Computed values

We ran r2SCAN+U and HSE06 on triclinic SrZnNi(PO₄)₂ (P1̄, No. 2) and found that its strongest infrared line is 1046 cm-1, its strongest infrared line's intensity is 908 km/mol, its total infrared intensity is 7872 km/mol and its highest polar longitudinal frequency is 1182 cm-1.

When SmPtSn (P-62m) is calculated with r2SCAN, the resistivity at 300 K (a) is 48 μΩ cm and the resistivity at 300 K (c) is 24 μΩ cm.